formula & space group & system & theory & remark & result \\
\hline
amorphous ternary oxide containing gallium and zinc in a mole ratio of 1 to 2 & - & O atom (neighbours Ga at 1.87 Å (which has 3 O), Zn at 1.94 Å (4 O), Zn at 1.95 Å (3 O); 2.6 Å from the defect) at an O vacancy holding one H (charge 0; as H on metal; the missing O was bonded to 2 Ga and 1 Zn; nearest metals Zn at 1.9 Å, Ga at 2.0 Å, Ga at 2.0 Å, Zn at 2.5 Å and Ga at 3.3 Å) & LAK on r²SCAN geometries & a learned potential made the glass; it may ionize in a larger cell; this form is never the stable one in HSE06 & s-orbital spin population in the atom's PAW sphere 0.005 electrons; p component of the local spin magnetization in the PAW sphere 0.053 electrons \\
Lu_ad on Lu-terminated C15-Al2Lu(100) & - & ideal surface with the energetically preferred termination & RPBE + transition-state theory with r²SCAN vibrations & the same calculation in r2SCAN missed its lab check on pure metals' adatoms; its lowest form is Lu on Al's site plus Al adatom; this ideal face wouldn't be stable in equilibrium & common logarithm of the diffusion constant of an individual defect in cm² s⁻¹ at 300 °C along the faster of two perpendicular surface axes -10.1; log₁₀[δ_s D_s/(cm³ s⁻¹)] for surface mass transport at T = 100 °C along the faster of two perpendicular surface axes, stoichiometric bulk composition -27.8; log₁₀[δ_s D_s/(cm³ s⁻¹)] for surface mass transport at T = 300 °C along the faster of two perpendicular surface axes, stoichiometric bulk composition -21.5; log₁₀[δ_s D_s/(cm³ s⁻¹)] for surface mass transport at T = 400 °C along the faster of two perpendicular surface axes, stoichiometric bulk composition -19.8 \\
amorphous indium gallium zinc oxide with an atomic ratio of In:Ga:Zn = 1:3:2 & - & Zn atom (bonded to 4 O; 3.35 Å from the defect) at interstitial H (charge -1; as a hydroxyl; nearest metals Ga at 2.5 Å, Zn at 2.5 Å, Ga at 2.6 Å, In at 3.0 Å and Zn at 3.4 Å) & r²SCAN & such values missed their lab check; a learned potential made the glass; metals trap two of the electrons, and in HSE06 such forms are almost never as stable as charge +1 & QCC C_Q for Zn-67 -9.0 MHz; electric field gradient asymmetry parameter 0.80 \\
clean Si-terminated Ge(001)-(2×1) & - & reaction SiH4(g) → SiH3* + H* (dissociative adsorption) at the two atoms of one dimer (bare Si and bare Si), 2.56 nm² surface cell & transition-state theory on HSE06-D3(BJ)//r²SCAN+rVV10 & r2SCAN+rVV10 missed its lab check on barriers & log10 of the number of barrier crossings per second per free site from the gas at 1 Torr, 300 °C 4.4; log10 of the number of barrier crossings per second per free site from the gas at 1 Torr, 400 °C 4.2; log10 of the number of barrier crossings per second per free site from the gas at 1 Torr, 500 °C 4.1; log k (base 10, s⁻¹) referenced to the adsorbed state, T = 300 °C 10.3; log k (base 10, s⁻¹) referenced to the adsorbed state, T = 400 °C 10.5; log k (base 10, s⁻¹) referenced to the adsorbed state, T = 500 °C 10.7 \\
gas-phase dissociative ionization e⁻ + SiH3(OEt) → SiH2(OEt)⁺ + H + 2 e⁻ & - & - & ωB97M-V//ωB97X-D3(BJ) & not checked against measurements & thermochemical threshold E_th(0 K) 10.72 eV \\
gaseous BF3(PMe3) & - & name: trifluoro(trimethylphosphine)boron & ωB97M-V without VV10//ωB97X-D3(BJ) & - & net dipole moment 7.06 D \\
amorphous InGaZnO4 with 6.9 OH per nm² & - & etch step HBr(g) → Br (on 1 Ga) + H (on 1 O) (HBr splitting its H-Br bond, starting over Zn and O), 1.16 nm² cell & rev-vdW-DF2//r²SCAN+rVV10 & not checked against measurements; one patch of a glass that a learned potential made; other bonds change too; the surface is metastable, as it has a lower form & ΔE of the same dissociation (separated reactants → most stable product found, not necessarily bonded as written) -1.74 eV \\
reaction Al(CH3)2* + CuI* → Al(CH3)2I* + Cu* on Cu(111) & - & - & harmonic transition-state theory on rev-vdW-DF2 & this method missed its lab check on barriers; the saddle is only one stage's, and another may be higher; DFT didn't follow the whole path & common logarithm of the rate constant of the forward reaction in s⁻¹ per site, at 200 °C and unit coverages 10.8; common logarithm of the rate constant of the forward reaction in s⁻¹ per site, at 300 °C and unit coverages 10.9; common logarithm of the rate constant of the forward reaction in s⁻¹ per site, at 400 °C and unit coverages 10.9; log10(k_rev/s⁻¹) at 300 °C, per site at unit coverages 11.3 \\
reaction CCHCCH2O* + O* → CCHCCHO* + OH* on the Ru(10-11) surface & - & - & optB88-vdW//rev-vdW-DF2 & the same calculation in rev-vdW-DF2 missed its lab check & activation energy relative to the separately adsorbed reactants 1.62 eV \\
tetragonal CaPd2Si2 & I4/mmm & r2SCAN lattice parameters and atomic positions & r²SCAN + SOC + Boltzmann transport with a constant mean free path & the same calculation in r2SCAN missed its lab check & 1/(e·abs(mean R_H)) at 295 K 13.4 ×10²² cm⁻³; μ_H/λ at 295 K (mean free path λ in nm) 0.415 cm² V⁻¹ s⁻¹ \\
tetragonal GeSi3 & P-4m2 & substitutional rhenium impurity at the silicon site, ordered alloy, Wyckoff position 1c coordinated by 4 Si atoms at 2.36 Å on average & HSE & this method missed its lab check & highest stable charge state 0.00 e; lowest stable charge state -1 e \\
polar orthorhombic (Pca21) ZrO2 with N on 1.56% of the anion sites and F on 1.56% of the anion sites & - & stress-free, Zr32O62NF cell, single domain, axis 1 the long one and 3 along the polarization as counted from fluorite & LDA & not checked against measurements & second-order elastic constant C44 85 GPa; second-order elastic constant C55 92 GPa; second-order elastic constant C66 128 GPa \\
H_i in a-In-Zn-O (In:Zn = 1:3) & - & E_F at the CBM, referenced to ½H2 & HSE06 (relaxed in HSE06) & a learned potential made the glass; not checked against measurements & σ_Ef at the most stable site, over samples, q = +1 0.23 eV; between-sample standard deviation of the formation energy at the energetically most favorable site for charge -1, with the -1 state restricted to the hydride 0.08 eV \\
breakdown of Mo(PF2)(PF3)3 already adsorbed on molybdenum (110) into Mo(PF2)(PF3)2* and PF3* & - & - & r²SCAN+rVV10//rev-vdW-DF2 & the same calculation in rev-vdW-DF2 missed its lab check; no saddle, as the path falls straight to the products & proposed-path barrier height above the adsorbed initial state 0.41 eV \\
polar orthorhombic (Pca21) ZrO2 with Sc on 6.25% of the cation sites and compensating vacancies on 1.56% of the O sites & - & (001) film at -3% biaxial strain, one quasi-random Zr30Sc2O63 cell, uniform polarization reversal through the tetragonal structure & GGA-PBEsol & the same calculation in r2SCAN+rVV10 missed its lab check; real films switch at far lower fields & intrinsic switching field from the maximum slope of the energy path, forward 9.4 MV/cm; intrinsic E_c from the steepest slope of the path (backward) 9.1 MV/cm \\
monoclinic (P21/c) ZrO2 with Tm on 12.5% of the cation sites and compensating vacancies on 3.12% of the O sites & - & stress-free, one quasi-random Zr28Tm4O62 cell & GGA-PBEsol & - & ⟨ε^S⟩, static relative permittivity 19.4; smallest principal static relative permittivity, strain-clamped 17.0; intermediate principal static dielectric constant at constant strain 19.8; largest principal static ε_r at constant strain 21.6 \\
Sc–Tl pair (neutral atoms, isolated) & - & zero of energy at infinitely separated atoms, lowest electronic state obtained & scalar-relativistic ωB97M-V & not checked against measurements; lacks spin-orbit coupling, which matters here & interaction potential at an internuclear distance of 1 Å 182.6 eV; interaction potential at an internuclear distance of 1.1 Å 121.4 eV; interaction potential at an internuclear distance of 1.2 Å 82.20 eV; interaction potential at an internuclear distance of 1.3 Å 56.39 eV; interaction potential at an internuclear distance of 1.4 Å 38.97 eV; interaction potential at an internuclear distance of 1.5 Å 27.04 eV \\
gas-phase reaction V(NtBu)(NEtMe)3 → V(NtBu)(NEtMe)2 + NEtMe & - & - & a collision-limit estimate on PBE0-D3(BJ) & not checked against measurements & common logarithm of an upper bound on the high-pressure-limit rate constant in s⁻¹ at 200 °C -8.8; common logarithm of an upper bound on the high-pressure-limit rate constant in s⁻¹ at 300 °C -3.6; common logarithm of an upper bound on the high-pressure-limit rate constant in s⁻¹ at 400 °C 0.1 \\
clean (0001) facet of Co & - & reaction [C4H9S]* + HfCl4 → Cl* + [C4H9S]HfCl3 at a full inhibitor layer of butanethiol (bound by BuSH → C4H9S* + ½ H2; 6.1 per nm²), 10 Pa gas pressure, 1.47 nm² cell & transition-state theory on r²SCAN+rVV10 & not checked against measurements; a higher saddle may lie on the way; an inhibitor lifts off the surface, over an unknown barrier; an unconfirmed saddle; the separated products may be too high; with estimated vibrations & log10(r_net / s⁻¹) per site at 150 °C, competing reactions neglected -18.7; log10(r_net / s⁻¹) per site at 250 °C, competing reactions neglected -15.3; log10(r_net / s⁻¹) per site at 350 °C, competing reactions neglected -12.9 \\
4H-silicon carbide & P63mc & carbon self-interstitial adjacent to interstitial hydrogen, 4H polytype, charge 0, Cs symmetry, local vibrational mode: the 4th highest of 7, a bend or wag of H across its bond to C & r²SCAN & - & harmonic vibrational frequency shift on substituting ¹³C for the defect's ¹²C -3.7 1/cm \\
amorphous ternary oxide containing indium and zinc in a mole ratio of 1 to 1 & - & O atom (bonded to 3 In; 2.88 Å from the defect) at interstitial H (charge -1; as H on metal; nearest metals Zn at 1.6 Å, In at 2.1 Å, In at 2.3 Å, Zn at 2.6 Å and Zn at 3.1 Å) & r²SCAN & not checked against measurements; a learned potential made the glass; usually not the lowest form at this charge; includes a lasting rearrangement of the glass; without the cell's charged background, about 0.2 eV higher per unit of positive charge; with the core hole its sign may differ & initial-state O 1s core-level binding energy shift relative to the O average in the defect-free film -0.22 eV; initial-state contribution to the O 1s binding energy shift, referenced to the same atom with no defect present -0.01 eV \\
OH adsorbed on α-cristobalite SiO2(101) with 4.9 Si-CH3 per nm² & - & coverage 0.61 per nm², intact & r²SCAN+rVV10 & not checked against measurements; at best metastable, as a reacted form is lower in r2SCAN+rVV10 & adsorption energy, negative when adsorption is favourable -0.38 eV \\
dimethylaluminum chloride on Ge(100)(2×1) with one H on every dimer atom & - & 0.78 intact molecules per nm² & RPBE-D3//r²SCAN+rVV10 & not checked against measurements & ΔE_ads relative to ½ [Al(CH3)2Cl]2(g) -0.02 eV \\
NH2/NH-terminated amorphous Si3N4 (4.3 NH2/nm², 4.3 NH/nm²) & - & reaction N-H* + SiH3Me → N-SiH2Me* + H2 (SiH3Me = methylsilane), 1.16 nm² supercell & r²SCAN+rVV10 & not checked against measurements; its edge-sharing tetrahedra may be unusually reactive; one patch of a glass that a learned potential made; the slab has a lower form & reaction energy with the products still adsorbed, referenced to the separated reactants -0.81 eV; ΔE_r for non-interacting reactants going to non-interacting products -0.73 eV; E_des of the gaseous product 0.08 eV \\
the reaction O2* → 2 O* on Si-terminated tetragonal WSi2(112) & - & - & harmonic transition-state theory on r²SCAN+rVV10//rev-vdW-DF2 & the same calculation in rev-vdW-DF2 missed its lab check on barriers; the surface itself rearranges; it probably has a faster way to split; no saddle, as the path falls straight to the products; a reactant or product has no intact minimum & log10(k_rev/s⁻¹) at 300 °C, per site at unit coverages -23.5 \\
regular aluminum-oxygen bond near the interface of amorphous Al2O3 on amorphous In3GaZn2O8 & - & 0.0 Å into the amorphous Al2O3 from interface 1, total charge 0, reaction: among the atoms of Al-O + HF, a step that breaks Zn-O, Zn-O, O-H, O-Al and Al-O and forms Ga-O, Zn-O, Zn-O, Zn-O, O-H and Al-O & HISS & one path at one site in one model; a more direct path may be much lower; may include a change elsewhere in the stack; not checked against measurements & forward energy barrier 0.62 eV; reverse energy barrier 0.83 eV \\
V–Nb pair (neutral atoms, isolated) & - & zero of energy at infinitely separated atoms, lowest electronic state obtained & scalar-relativistic MP2 & not checked against measurements; less sure, as one determinant describes the pair poorly & interaction potential at an internuclear distance of 0.7 Å 522.0 eV \\
Si(100)-(2×1), with one Cl on each dimer atom & - & Sn atom (in C4H12N2Sn; bonded to 2 N, and to 2 Cl of the surface) of reacted Sn(NMe2)4 (split into C4H12Cl2N2Sn (with Cl2 from the slab, with no bond to the surface) and 2 × C2H6N (on Si)), coverage 0.85 per nm² & PBEsol ΔSCF on r²SCAN+rVV10 geometries & its lab check passed, but had no case like this; its calibration, in a metal, may not carry over; other products may be lower; less sure, as electrons probably drifted into a level that the hole pulls down & Sn 3d5/2 BE (vs. E_vac of the adsorbate-free surface, one-point calibration to experiment) 491.88 eV \\
gas-phase dissociative ionization e⁻ + ZnMe(Me-amd) → ZnMe + Me-amd⁺ (rearranged) + 2 e⁻ & - & Me-amd: N,N'-dimethylacetamidinato & r²SCAN-D4//ωB97X-D3(BJ) & not checked against measurements & thermochemical threshold E_th(0 K) 11.72 eV \\
surface-bound SiH2 on (10-11)-oriented hexagonal MoSi2 with silicon termination & - & - & RPBE//rev-vdW-DF2 & the same calculation in rev-vdW-DF2 missed its lab check; some starts fell apart, so it may be short-lived & E_f (vs. SiH4(g), H2(g)) -0.36 eV \\
electron-attachment-induced fragmentation of vapor-phase C4F10 into CF3CFCF2CF3⁻ and neutral F & - & parent molecule: decafluorobutane & ωB97M-V//ωB97X-D3(BJ) & not checked against measurements & thermochemical threshold E_th(0 K) 2.24 eV \\
gas-phase reaction in which CH3CH2I adds oxidatively to the acetylacetonato complex Rh(acac)(CO) to produce Rh(C2H5)(acac)I(CO) & - & acac: acetylacetonate & ωB97X-D3(BJ) & - & Hirshfeld atomic charge on rhodium in reactant 1 0.26 e; length of the carbon–iodine bond that reacts in the second reactant 2.13 Å; C-I Mayer BO (reacting bond, reactant 2) 1.03; Hirshfeld atomic charge of C at the reaction center in reactant 2 -0.08 e \\